DFT results

Crystal & Symmetry & Theory & Result \\
\hline
Cs$_{2}$LaNpSe$_{4}$ & No. 164 & r2SCAN+rVV10 & abs(C$_{Q}$) for La 17.8 MHz; highest La NQR frequency 3.82 MHz \\
CmPoBr & No. 129 & r2SCAN+rVV10 & total magnetic moment 7 μB per formula unit; μ_0M_s 0.92 T \\
BaMnF$_{4}$ & No. 141 & r2SCAN+U & E$_{form}$ -3.5 eV per atom \\
Ba2TiVS6 & P-3m1 & r2SCAN + SOC & orbital moment per V atom (M ∥ a) -0.016 μ_B; orbital magnetic moment of vanadium with spins along [0.50 1 0.15] -0.017 μ_B \\
Li$_{2}$Pd(SO$_{4}$)$_{2}$ & No. 2 & r2SCAN shifted to the HSE06 gap & refractive index n (λ → ∞) 1.75; ε$_{∞}$ 3.05; n(589 nm) 1.78; zero-frequency electronic birefringence Δn(0) 0.205; 589 nm birefringence 0.243; V-number 30 \\
TmPt$_{2}$Si & No. 62 & DFT (r2SCAN) & average Tm Bader charge 1.76 e; average Pt Bader charge -1.24 e; average Si Bader charge 0.72 e \\
InSbSeS$_{2}$ & No. 11 & r2SCAN + SOC & VB spin splitting 0.00 meV; linear spin-splitting coefficient for holes 0.00 eV Å; conduction-electron spin splitting 0.00 meV; conduction-band spin-splitting constant α 0.00 eV Å \\
PdTe & No. 44 & DFT (r2SCAN) & interband contribution to ε$_{2}$ at 0.5 eV 77; interband contribution to ε$_{2}$ at 0.75 eV 64; interband contribution to ε$_{2}$ at 1 eV 55; interband contribution to ε$_{2}$ at 1.25 eV 35; interband contribution to ε$_{2}$ at 1.5 eV 27; interband contribution to ε$_{2}$ at 2 eV 13 \\